DFT results

[GGA-PBEsol] HfTa2C3 in Cmcm, #63: N(E) within ~0.4 eV of EF = 0.281 states/eV per atom, energy relative to the I4/mmm ordering = -7.733 meV/atom
[SCAN] GaIn2B3Sb6 in P3m1, #156: N(E) within ~0.4 eV of EF = 0.219 states/eV per atom
[TPSS] TiTaNbC3 in P-3m1, #164, 0% unlike-species pairs, P-3m1 ordering: N(E) within ~0.4 eV of EF = 0.308 states/eV per atom
[GGA-PBEsol] MnFeCoNi in Pmm2: N(E) within ~0.4 eV of EF = 1.249 states/eV per atom, largest atomic spin magnetic moment = 2.241 Bohr magnetons
[GGA-PBE] HfSi5C4Ge2 in Pmm2 (remark: doubtful: the average over energy may be far from the value at the Fermi level itself, and can even change the other way): N(E) within ~0.4 eV of EF = 0.186 states/eV per atom
[LDA] Hg4Ga4SSe7 in P3m1, on the lattice of In4Ga4SSe7: N(E) within ~0.4 eV of EF = 0.432 states/eV per atom
[GGA-PBE] Co8Ge5Si3 in R3, #146, under an applied pressure of 6 GPa: N(E) within ~0.4 eV of EF = 0.431 states/eV per atom
[GGA-PBE] Ta3NbSi4C8 in I-4m2, #119: N(E) within ~0.4 eV of EF = 0.528 states/eV per atom